Computed values

According to r2SCAN, an O atom (neighbours Zn at 1.84 Å (which has 3 O), Zn at 1.89 Å (4 O), In at 2.07 Å (5 O); 2.65 Å from the defect) at an O vacancy (charge 0; the missing O was bonded to 3 In and 1 Zn; nearest metals In at 1.8 Å, In at 2.1 Å, Zn at 2.4 Å, In at 2.4 Å and Ga at 2.9 Å) in amorphous mixed oxide of indium, gallium and zinc in the atomic proportions 3:1:1 (remark: such values missed their lab check; a learned potential made the glass) has a ¹⁷O quadrupolar coupling constant C_Q of 5.14 MHz and an asymmetry ηQ of the quadrupole coupling tensor of 0.13.
At the rev-vdW-DF2//r2SCAN+rVV10 level, Pt(MeCp)Me3 adsorbed on bare GaN(10-10) (coverage 1.01 per nm², intact) (remark: not checked against measurements; partly dissociated, with a bond stretched by over 18%; at best metastable, as a reacted form is lower in r2SCAN+rVV10) shows an adsorption energy (negative if bound) of -1.40 eV.
According to r2SCAN, an In atom (neighbours O at 2.11, 2.16, 2.32, 2.33 and 2.38 Å; H at 1.85 Å; nearest metal In at 3.28 Å; 1.85 Å from the defect) at interstitial H (charge -1; as H on metal; nearest metals In at 1.8 Å, In at 2.0 Å, In at 2.1 Å, Ga at 3.2 Å and In at 3.5 Å) in amorphous indium-gallium oxide (2:1 In:Ga) (remark: such values missed their lab check, which had only other elements; a learned potential made the glass; usually not the lowest form at this charge) has a ¹¹⁵In C_Q of -247 MHz and an asymmetry ηQ of the quadrupole coupling tensor of 0.73.
At the HSE06 level, As_{Si}-Si_{C} in 4H-SiC (4H polytype, charge 0, spin 1/2, on the hexagonal site of C and the quasi-cubic site of Si, about Cs symmetry, nucleus: C with 4 Si at 1.88 to 1.89 Å, 5.25 Å from the atom with the most spin) (remark: this charge is never the stable one) shows a smallest-magnitude principal component of the carbon-13 HFC tensor of 10.5 MHz, an A(¹³C) principal value (second largest in magnitude) of 10.5 MHz, a principal ¹³C hyperfine coupling constant of largest magnitude of 11.0 MHz and a core-polarization correction to the ¹³C Fermi-contact hyperfine coupling of 0.26 MHz.
At the r2SCAN on r2SCAN+rVV10 geometries level, the reaction Si-C + HCl → Si-Cl + H-C of one molecule with one Si-C bond in amorphous SiOC (9 at.% C, no H, modeled as Si₄₂C₁₀O₆₄) (lowest found in a search over such bonds) (remark: barely checked against measurements; the glass is a bond-switching model; probably about 0.2 eV too low, to judge by coupled cluster on molecules) shows a relative TS energy ΔETS (w.r.t. the gas-phase reactant and guest-free glass) of 1.40 eV.
According to PBEsol, the band of the Ga-O stretch of O bonded to Ga and Mo (mixed with the Mo-O stretch of O bonded to Ga and Mo; one mode per cell) at the reacting site before the step O-H* + O-MoO2Cl* → (O)2MoO2* + HCl (earlier: MoO2Cl2 binds at O-H and loses Cl as HCl) on amorphous InGaZnO4 with 6.9 OH per nm² (1.2 nm² cell) (remark: one small patch, and a learned potential made the glass) has a d_avg of the bonds involved in the stretching mode of 1.835 Å.
According to r2SCAN, an O atom (bonded to 1 In, 1 Ga and 1 Zn; 2.57 Å from the defect) at interstitial H (charge +1; as a hydroxyl; nearest metals Ga at 2.3 Å, Ga at 2.4 Å, In at 2.8 Å, Ga at 2.9 Å and In at 3.0 Å) in amorphous In-Ga-Zn oxide (In:Ga:Zn = 1:2:1) (remark: such values missed their lab check; a learned potential made the glass; includes a lasting rearrangement of the glass) has a ¹⁷O quadrupolar coupling constant C_Q of 4.08 MHz and an asymmetry ηQ of the quadrupole coupling tensor of 0.68.
According to r2SCAN+rVV10//rev-vdW-DF2, HCl adsorbed on Si-terminated IrSi(011) (axes b < a < c) precovered with 5.1 OH per nm² (1.57 nm² cell) (remark: the same calculation in rev-vdW-DF2 missed its lab check on clean surfaces) has an adsorption energy E_ads (negative = bound) of -0.50 eV and a change in E_ads with respect to the pristine surface (positive = less strongly bound) of -0.11 eV.
According to r2SCAN+rVV10, the etch step (*Ge)2GeI2 + I(g) → (*Ge)GeI3 + *Ge• (I• breaking the Ge-Ge back bond; once the site has reacted with 1 HI) on Ge(111):H with one H per top Ge (1.25 nm² cell) (remark: its electronic state is in doubt) has a zero-point energy contribution to the activation energy from the adsorbed state of -0.02 eV.
According to HISS, S_{Si}-Te_{Si} in diamond cubic Si (net spin 0 μB at charge +2 and 1 μB at charge +1) (remark: such barriers missed their lab check, and real ones can be far lower) has a Marcus barrier height for electron trapping at the defect with charge +2 of 1.00 eV.
According to HISS, an O vacancy with added H and F near the a-SiO₂/a-InGaZnO₄ interface (2.2 Å into the amorphous InGaZnO4 from interface 1) (remark: one site in one model; a lower structure may be missing; not checked against measurements) has a ΔE_pass vs. gas-phase H₂ and F₂ molecules, negative if exothermic, EF at the mid-gap of a-InGaZnO₄ of -5.20 eV and a passivation energy using HF as source, negative when exothermic, with EF at mid-gap of amorphous InGaZnO₄ of -2.16 eV.
At the r2SCAN on HSE06 geometries level, C on O's site next to La on Al's site in α-Al2O3 (R-3c) (charge -1, spin 1/2, about C1 symmetry, nucleus: O with 4 Al at 1.85 to 1.95 Å, 2.67 Å from the atom with the most spin) shows a ¹⁷O quadrupole coupling constant of 1.99 MHz and a net unpaired spin inside the atomic Voronoi polyhedron of 0.025 electrons.